DFT results

According to PBEsol at r2SCAN's lattice, O_i–Te_Si in diamond cubic Si (#227) (charge +2, C1 but nearly Cs symmetry, local vibrational mode: the highest of 2, an asymmetric Si-O-Si stretch) has a harmonic vibrational frequency (64-site supercell, single k-point) of 1062 cm^-1.